Simulation summary

According to LDA, RbK5P2 (P3m1) (remark: doubtful: it includes the strain energy of another functional's geometry) has a formation energy per atom of -0.27 eV/atom.